Within HSEsol, Ag2In2STe3 (space group C2) (at 1.5 GPa) is found to have a calculated energy gap of 1.02 eV.
Within HSEsol, Ag2SiTe3 (space group Imm2) (+1.5% uniaxial strain along [100]) is found to have a calculated energy gap of 0.00 eV.
C7F5N (space group Pc, No. 7) was studied in rVV10, where its calculated energy gap equals 3.53 eV.
Within PBE0-1/3, Bi2NiRuTi2 (space group I-42d, No. 122) (biaxially strained by +1.6% in the (001) plane, cell otherwise fixed) is found to have a calculated energy gap of 1.58 eV.